Within PET-OMAD-S (machine-learned potential), Al3PAsSb (No. 8) is found to have a B_0 of 65 GPa.